At the HSE06 + SOC level, electrons in Cu2HgSnSe3S [Cm] shows a largest ratio of power factor to scattering time at room temperature of 0.95 ×10¹⁰ W/(m K² s), a largest ratio of power factor to scattering time at 600 K of 3.1 ×10¹⁰ W/(m K² s) and a largest ratio of power factor to scattering time at 900 K of 8.5 ×10¹⁰ W/(m K² s).

According to r2SCAN, hexagonal YGaO$_{3}$ [#185] (600 K) has a 50% thermal conductivity accumulation frequency at 100 nm grain size of 79 1/cm and a 90% thermal conductivity accumulation frequency at 100 nm grain size of 185 1/cm.